Computed values

NaAlGe (P4/nmm) by LAK (remark: doubtful) → density of states within about 0.2 eV of the Fermi level 0.088 states/eV per atom
TiTaC2 (R-3m) by WC+SOC → density of states within about 0.2 eV of the Fermi level 0.295 states/eV per atom, mean Fermi velocity 6.704 10⁵ m/s
NaTiSe2 (R-3m) by LAK → density of states within about 0.2 eV of the Fermi level 0.325 states/eV per atom, mean Fermi velocity 2.445 10⁵ m/s, spin polarisation near the Fermi level 89.43 %, largest spin moment on one atom 0.850 μB
Ag2Ga3 (P-3m1) by DFT (LDA) → density of states within about 0.2 eV of the Fermi level 0.389 states/eV per atom
L12 Ag3In, (001)-plane biaxial strain: -1.5% by PBEsol+D3(BJ) → density of states within about 0.2 eV of the Fermi level 0.275 states/eV per atom, mean Fermi velocity 12.24 10⁵ m/s
TaGa3 (I4/mmm), -1.2% biaxial strain in the (001) plane by DFT-r2SCAN → density of states within about 0.2 eV of the Fermi level 0.153 states/eV per atom, mean Fermi velocity 4.014 10⁵ m/s, Drude plasma energy (in the basal plane) 2.497 eV, Drude plasma energy (along c) 2.641 eV, resistivity times mean free path, ρλ (in the basal plane) 47.56 10⁻¹⁶ Ω m², energy relative to the unstrained cell 4.988 meV/atom
Pd2Si (Fm-3m) by DFT-r2SCAN → density of states within about 0.2 eV of the Fermi level 0.557 states/eV per atom, mean Fermi velocity 5.936 10⁵ m/s
TiMo3 (Cmmm) by DFT-r2SCAN → density of states within about 0.2 eV of the Fermi level 0.823 states/eV per atom, mean Fermi velocity 4.617 10⁵ m/s